Calculated properties

Within HSE12+SOC, Nb2Mo8CuPtAl4 [Cm] (remark: doubtful: it includes the strain energy of another functional's geometry) is found to have an alloy formation enthalpy from the Pm parent compounds NbMo4CuAl2 and NbMo4PtAl2 of -10.36 meV atom⁻¹.